{"formula": "reaction Rh(cod)Cp(g) + 26 H2O(g) → Rh(s) + 13 CO2(g) + 69/2 H2(g)", "case": "cod: 1,5-cyclooctadiene", "xc": "optB88-vdW//rev-vdW-DF2", "remark": "this method missed its lab check, putting depositions too far uphill", "ΔE_elec of reaction [eV]": 10.41, "Gibbs reaction energy at 200 °C, all gases at 1 bar each [eV]": -6.31, "Gibbs reaction energy at 300 °C, all gases at 1 bar each [eV]": -8.52, "Gibbs reaction energy at 400 °C, all gases at 1 bar each [eV]": -10.83}
{"formula": "reaction MoOCl4(g) + Si2H6(g) → Mo(s) + 2 SiCl2(g) + 3 H2(g) + 1/2 O2(g)", "xc": "rev-vdW-DF2", "remark": "this method missed its lab check, putting depositions too far uphill", "ΔE_elec of reaction [eV]": 2.71, "Gibbs reaction energy at 200 °C, all gases at 1 bar each [eV]": 0.32, "Gibbs reaction energy at 300 °C, all gases at 1 bar each [eV]": -0.14, "Gibbs reaction energy at 400 °C, all gases at 1 bar each [eV]": -0.59}
{"formula": "the reaction Ru(tmm)(CO)3(g) + 4 NH3(g) → Ru(s) + 4 HCN(g) + 3 CO(g) + 7 H2(g)", "case": "tmm: trimethylenemethane", "xc": "optB88-vdW//rev-vdW-DF2", "remark": "this method missed its lab check, putting depositions too far uphill", "ΔE_elec of reaction [eV]": 10.34, "Gibbs reaction energy at 200 °C, all gases at 1 bar each [eV]": 2.76, "Gibbs reaction energy at 300 °C, all gases at 1 bar each [eV]": 1.54, "Gibbs reaction energy at 400 °C, all gases at 1 bar each [eV]": 0.31}
{"formula": "reaction IrCp(CO)2(g) + 1/6 (CH3)3CNH2(g) → Ir(s) + CpH(g) + 1/6 CH3CCH(g) + 1/6 HCN(g) + 2 CO(g)", "xc": "optB88-vdW//rev-vdW-DF2", "remark": "this method missed its lab check, putting depositions too far uphill", "ΔE_elec of reaction [eV]": 1.99, "Gibbs reaction energy at 200 °C, all gases at 1 bar each [eV]": 0.28, "Gibbs reaction energy at 300 °C, all gases at 1 bar each [eV]": -0.04, "Gibbs reaction energy at 400 °C, all gases at 1 bar each [eV]": -0.35}